Crystal	System	Method	Remark	Isotropic hyperfine coupling constant of ¹⁷⁷Hf [MHz]	¹⁷⁷Hf dipolar HFC A_dip (A∥ = A_iso + 2A_dip) [MHz]
monoclinic HfO2	pair made of Al at the Hf position and H at an interstitial site, charge -1, spin 1/2, about C1 symmetry, nucleus: Hf with 7 O at 2.06 to 2.28 Å, 3.27 Å from the atom with the most spin	PBEsol on HSE06 geometries	hardly checked against measurements for such a metal; this charge is never the stable one; the orbital term is left out, and may be large; the isotropic part lacks core polarization	-2.91	2.83